DFT results

harmonic transition-state theory on optB88-vdW//rev-vdW-DF2 run on the reaction cyclo[C(CH(CH3)2)CH2CH2CH(CH3)CHCH]* → cyclo[C(CH(CH3)2)CH2CH2C(CH3)CHCH]* + H* on Ru(10-11) (remark: the same calculation in rev-vdW-DF2 missed its lab check on barriers) finished: log₁₀ of the forward rate constant k_f (s⁻¹) at 200 °C = 12.5, log₁₀ of the forward rate constant k_f (s⁻¹) at 300 °C = 12.7, log₁₀ of the forward rate constant k_f (s⁻¹) at 400 °C = 12.8, log10 of the reverse reaction rate per site in s⁻¹ at unit coverages and 300 °C = 7.1
harmonic transition-state theory on RPBE//rev-vdW-DF2 run on the reaction MoOF4* + B* → MoOF3* + BF* on Mo(110) precovered with 23.2 B per nm², 1.12 nm² cell (remark: the barrier may be too high, as the path starts above the reactants' lowest state; the barrier may be too low, as DFT didn't follow the whole path; DFT didn't follow the whole path; may be too fast, as any rise to the separated fragments isn't counted) finished: log10(k_f/s⁻¹) at 200 °C, per site at unit coverages = 7.1, log10(k_f/s⁻¹) at 300 °C, per site at unit coverages = 8.1, log10(k_f/s⁻¹) at 400 °C, per site at unit coverages = 8.8